Formula	Symmetry	System	Theory	Theoretical VBM–CBM gap [eV]	measured
cubic NbRhZn2	F-43m	-	DFT (r2SCAN)	0.00	-
ZrBr2Cl2	Cmmm	-	hybrid DFT (HSE06)	2.71	-
kyawthuite (BiSbO4)	C2/c	start: r²SCAN	GW (G0W0 from r2SCAN)	4.44	-
TlSbS2	C2/c	-	hybrid DFT (HSE06)	1.30	TlSbS2 (P-1): band gap = 1.42 eV (thermal gap, conductivity vs temperature)
orthorhombic Ti7Rh9	Cmm2	-	DFT (r2SCAN)	0.00	-
orthorhombic NaAgCrO4	Pnma	-	r2SCAN+rVV10	2.06	-
Fr2NaAlI6	Fm-3m	-	DD-RSH-CAM with spin-orbit coupling	2.84	-
tetragonal Ag2O	I41/amd	-	DFT (r2SCAN)	0.00	Ag2O (Pn-3m): band gap = 1.2 eV (approximate value)